Calculated properties

We ran DFT-r2SCAN on an Au$_{\mathrm{Al}}$ center in InAl$_{7}$N$_{8}$ [Cm] (atomically ordered alloy, substitution at the 4b Wyckoff site, 4 neighbouring N atoms, average site–N distance 1.90 Å) (remark: this charge state isn't settled) and found that its distance from the Au atom to its nearest neighbour, N (charge +1) is 2.13 Å, its displacement of the Au atom from the lattice site (charge +1) is 0.08 Å, its distance from the Au atom to its nearest neighbour, N (charge 0) is 2.09 Å and its displacement of the Au atom from the lattice site (charge 0) is 0.08 Å. When Au on Si's site in α-Si3N4 [P31c] (on the 6c site with 4 N neighbours at a mean 1.74 Å) is calculated with DD-RSH-CAM, the distance from the Au atom to its nearest neighbour, N (charge +3) is 2.12 Å, the displacement of the Au atom from the lattice site (charge +3) is 1.56 Å, the distance from the Au atom to its nearest neighbour, N (charge 0) is 1.96 Å, the displacement of the Au atom from the lattice site (charge 0) is 0.35 Å, the distance from the Au atom to its nearest neighbour, N (charge -1) is 1.99 Å and the displacement of the Au atom from the lattice site (charge -1) is 0.37 Å. When an Au$_{\mathrm{Si}}$ center in sinoite (disilicon dinitride oxide) is calculated with DFT-HSE06, the distance from the Au atom to its nearest neighbour, N (charge -2) is 1.99 Å, the displacement of the Au atom from the lattice site (charge -2) is 0.61 Å, the distance from the Au atom to its nearest neighbour, O (charge -3) is 2.00 Å, the displacement of the Au atom from the lattice site (charge -3) is 0.87 Å, the distance from the Au atom to its nearest neighbour, Si (charge -5) is 2.22 Å and the displacement of the Au atom from the lattice site (charge -5) is 1.04 Å. When an Au$_{\mathrm{B}}$ center in h-boron nitride is calculated with r²SCAN+rVV10, the distance from the Au atom to its nearest neighbour, N (charge -2) is 2.16 Å and the displacement of the Au atom from the lattice site (charge -2) is 1.31 Å.